Computed values

Calculations on the gas-phase dissociation GaH2Me⁺ → GaH2 + CH3⁺ with ωB97M-V//ωB97X-D3(BJ) (remark: not checked against measurements) yield a dissociation energy at 0 K of 3.64 eV.